Simulation summary

amorphous HfO2 with 6.7×10¹⁴ OH/cm², reaction O-H* + Hf(NMe2)4 → O-Hf(NMe2)3* + HNMe2 (Hf(NMe2)4 = tetrakis(dimethylamido)hafnium) at a full inhibitor layer of pivalic acid (bound by tBuCOOH + OH* → C5H9O2* + H2O; 3.3 per nm²), 1.19 nm² cell by ωB97M-V//r2SCAN+rVV10 (remark: not checked against measurements; a surface atom is drawn up, over an unknown barrier; one patch of a glass that a learned potential made) => energy of the adsorbed products relative to the separated reactants 0.81 eV, energy of the separated products relative to the separated reactants 1.07 eV
amorphous InGaZnO4 (a-InGaZnO4), O atom (bonded to 1 In, 1 Ga and 2 Zn at 1.84 to 2.30 Å), defect-free, quenched sample 1 by DFT-r2SCAN (remark: such values missed their lab check; a learned potential made the glass) => NQCC C_Q for ¹⁷O -3.56 MHz, EFG asymmetry parameter η 0.49